Calculations on AgAuHgSiTe4 (I-4) with DFT-r2SCAN yield an energy of mixing from Ag2HgSiTe4 and Au2HgSiTe4 in the I-42m structure of 1.728 meV/atom.